Crystal & Case & Functional & Remark & Result \\
\hline
the gas-phase dissociative electron attachment e⁻ + Zr(vinyl)(OMe)3 → Zr(vinyl)(OMe)2⁻ (rearranged) + OCH3 & - & r²SCAN-D4//ωB97X-D3(BJ) & not checked against measurements; a ground state's spin is unsure & minimum energy thermochemically required for the reaction at 0 K 4.62 eV \\
clean TiN(100) & reaction MoO2Cl2 → MoO2Cl* + Cl* at a full inhibitor layer of hexafluoroacetylacetone (enol) (bound by Hhfac → C5HO2F6* + ½ H2; 2.8 per nm²), lateral cell area: 1.78 nm² & r²SCAN+rVV10 & an unconfirmed saddle & Bader net atomic charge of the reacting Ti at the saddle point 1.98 e; Bader net atomic charge of the reacting Mo at the saddle point 2.34 e; Bader net atomic charge of the reacting Cl at the saddle point -0.60 e \\